Simulation summary

r²SCAN predicts that D03 Cu3Al(110) (6.2 Å film) has a WF of 4.7 eV.
r2SCAN+rVV10 predicts that C49 TiSi2(001) [Cmcm, #63] (7.1 Å film) (remark: doubtful: it includes the strain energy of another functional's geometry) has a surface energy σ of 1.9 J m⁻².
WC gives the (101) face of khatyrkite (Al2Cu) (3.8 Å film) a WF of 4.5 eV.
GGA-PBEsol gives Al replacing Si (site 2 of 2) in HfZrSi2O8 [I-4m2, #119] (1 in 6) a unit-cell parameter a of 6.604 Å, a c lattice constant of 6.027 Å, a mean distance between the dopant and its 4 nearest neighbours of 1.733 Å and a volume change per atom of 1.163 %.